Simulation summary

BaCaNb<sub>2</sub>O<sub>6</sub> (Pmm2, no. 25) / GGA-PBE (remark: doubtful: it includes the strain energy of another functional's geometry) / E<sub>f</sub> -2.8 eV/atom
Ta<sub>3</sub>V<sub>8</sub>W (R3m, no. 160), biaxial ε<sub>∥</sub> = -2.4%, (0001) plane / GGA-PBE / unit cell dimension a 4.897 Å / c-axis lattice parameter 25.26 Å / volumetric mass density 10.77 g/cm3 / mean nearest-neighbor separation 2.603 Å / shortest V–neighbor distance in the first coordination shell 2.445 Å / longest V–X distance (X = first-shell neighbor) 2.557 Å